Task: estimate the PBEsol result for Al_4/θ-TaN(0001)-Ta (clean surface, Ta-terminated) (lowest-energy 2D structure, lying flat).
Answer: shortest Al-Al distance in the cluster 2.53 Å, shortest distance to a surface Ta atom 2.65 Å, net Bader charge of the cluster 0.26 e, cluster net spin magnetic moment from Hirshfeld analysis 0.0 Bohr magnetons and adhesion energy of the cluster to the support, without cluster relaxation energy (positive = attractive) 11.29 eV

Task: estimate the r2SCAN+rVV10 result for 5-atom Al nucleus on an Ag(111) substrate (lowest-energy 2D structure, lying flat).
Answer: shortest Al-Al distance in the cluster 2.65 Å, shortest distance to a surface Ag atom 2.61 Å, net Bader charge of the cluster 2.37 e, cluster net spin magnetic moment from Hirshfeld analysis 0.0 Bohr magnetons and adhesion energy of the cluster to the support, without cluster relaxation energy (positive = attractive) 7.83 eV

Task: estimate the r2SCAN+rVV10 result for 4-atom Al nucleus on a W(110) substrate (lowest-energy 2D structure, lying flat).
Answer: shortest Al-Al distance in the cluster 2.70 Å, shortest distance to a surface W atom 2.62 Å, net Bader charge of the cluster 2.60 e, cluster net spin magnetic moment from Hirshfeld analysis 0.0 Bohr magnetons and adhesion energy of the cluster to the support, without cluster relaxation energy (positive = attractive) 12.16 eV

Task: estimate the r2SCAN+rVV10 result for Al_6 on Si(111):CH3, one CH3 per outermost Si atom (lowest-energy 2D structure, lying flat).
Answer: shortest Al-Al distance in the cluster 2.49 Å, shortest distance to a surface H atom 3.10 Å, cluster net spin magnetic moment from Hirshfeld analysis 0.0 Bohr magnetons and adhesion energy of the cluster to the support, without cluster relaxation energy (positive = attractive) 0.68 eV